Calculated properties

Crystal & Space group & Case & Method & Remark & Substitution energy [eV] \\
\hline
hexagonal LaBr3 & P63/m, no. 176 & I_Br, 1 of 18 replaced & MACE-MPA-0+D3(BJ) (machine-learned potential) & - & 0.67 \\
Bi4La3Ca & Pm-3m, no. 221 & Y_La, 1 of 12 replaced & GGA-PBEsol & - & 0.24 \\
SnPt6Ti & P4/mmm, no. 123 & Al_Sn, 1 of 4 replaced & r²SCAN & - & -1.45 \\
ZnLa2BaO5 & I4/mcm, no. 140 & Sr_Ba, 1 of 4 replaced & GGA-PBEsol & - & 0.25 \\
chalcopyrite InAgTe2 & - & Y_Ag, 1 of 8 replaced & HSE & doubtful & -0.33 \\
tetra-auricupride (CuAu) & - & Sc_Cu, 1 of 16 replaced & r²SCAN+SOC & doubtful: it includes the strain energy of another functional's geometry & -1.65 \\
GaZnIrTi & F-43m, no. 216 & Sn_Ga, 1 of 8 replaced & MACE-MPA-0 (machine-learned potential) & - & 0.70 \\
ZrYBa2O6 & C2/m, no. 12 & Cl_O (5-fold site), 1 of 18 replaced & AM05 & doubtful: it includes the strain energy of another functional's geometry & -0.09 \\